First-principles data

| crystal | symmetry | case | functional | result |
|---|---|---|---|---|
| CsCl-type RuGa | - | +1.5% biaxial (001) strain at constant perpendicular cell length | GW (G0W0 from PBEsol) | computed band gap 0.00 eV |
| NbIr2 | Fd-3m, cubic | - | DFT-r2SCAN | electronic DOS in a window of about ±0.2 eV centered on the Fermi energy 1.232 states/eV per atom; Hill-averaged shear modulus G_H 132.8 GPa; Young's modulus (Voigt–Reuss–Hill average) 347.6 GPa; elastic constant C11 437.1 GPa; elastic constant C12 236.7 GPa; elastic constant C44 160.2 GPa |